rev-vdW-DF2 gives Mo(HCl)(NH)Cl2 adsorbed on Mo/N-terminated β-Mo2N(001) (remark: some starts fell apart, so it may be short-lived) a smallest bond length between Mo of the adsorbate and N of the surface of 2.00 Å, a shortest Mo(adsorbate)–Mo(surface) bond length of 2.62 Å, a smallest bond length between Cl of the adsorbate and Mo of the surface of 2.49 Å, a smallest bond length between N of the adsorbate and Mo of the surface of 2.13 Å, a longest Mo–Cl bond in the adsorbed species of 2.75 Å and a chlorine–hydrogen bond length in the adsorbate of 1.30 Å.